Computed values

Mg2Cd2P2BrCl (C2) | PET-OMAD-S (machine-learned potential) | heat of formation -0.68 eV per atom
NaHF2 (sodium bifluoride) (R-3m) | PET-MAD-S 1.6+D3(BJ) (machine-learned potential) | heat of formation -2.42 eV per atom; vs expt.: formation enthalpy = -906 kJ/mol (298 K)
FeGe4Mn3 (R3) | LAK (remark: doubtful: it includes the strain energy of another functional's geometry) | heat of formation 0.14 eV per atom
GaGe2S5Sc (P3m1) | PET-OMat-S (machine-learned potential) (remark: doubtful: it includes the strain energy of another functional's geometry) | heat of formation -0.74 eV per atom
InGaPAs (R3m) | DFT (PBEsol) | heat of formation -0.27 eV per atom
SbScTe3 (C2) | r2SCAN meta-GGA (remark: doubtful: it includes the strain energy of another functional's geometry) | heat of formation -0.60 eV per atom
ordered Ta0.5Nb0.5Ru3 (P4/mmm) | DFT (PBEsol) | heat of formation -0.15 eV per atom
S4SbV (P-6m2) | PBE+D3(BJ) | heat of formation -0.40 eV per atom
ordered Ta0.5Nb0.5N (P-3m1) | DFT (PBEsol) | heat of formation -1.32 eV per atom
BInNSb (P3m1) | DFT-LDA (remark: doubtful: it includes the strain energy of another functional's geometry) | heat of formation 0.51 eV per atom
SnSrTe3 (P6_3/mmc) | rSCAN (remark: doubtful: it includes the strain energy of another functional's geometry) | heat of formation -0.59 eV per atom
AlNa4O6V (F222) | DFT (PBE) | heat of formation -2.10 eV per atom
N8PbSi5 (Pm) | AM05 (remark: doubtful: it includes the strain energy of another functional's geometry) | heat of formation -0.73 eV per atom
CsFeTe2 (C2/c) | DFT (PBE) | heat of formation -0.52 eV per atom
Ga3Ge2 (R-3m) | rVV10 | heat of formation 0.15 eV per atom
O6SnTa3 (P6_3/mcm) | DFT (PBEsol) | heat of formation -2.28 eV per atom
Co4MoTa (F-43m) | PBE+rVV10L (remark: doubtful: it includes the strain energy of another functional's geometry) | heat of formation -0.09 eV per atom
Ag2CoSn (Pm), spins ferromagnetic | WC (remark: doubtful: it includes the strain energy of another functional's geometry) | heat of formation 0.21 eV per atom
LaNbO6Sr2 (P4/mmm) | r2SCAN meta-GGA | heat of formation -2.98 eV per atom
Ta6C5 (C2/m) | DFT-LDA (remark: doubtful: it includes the strain energy of another functional's geometry) | heat of formation -0.71 eV per atom
GdKO6Sn2 (P4/mmm) | MACE-MPA-0 (machine-learned potential) | heat of formation -2.19 eV per atom
LuP2Pt4 (P4_2/mnm) | SevenNet-l3i5 (machine-learned potential) | heat of formation -0.76 eV per atom
VReSe4 (P-6m2) | PBE+D3(BJ) | heat of formation -0.42 eV per atom
Ba2O6SnTi (P4mm) | DFT (PBE) | heat of formation -2.59 eV per atom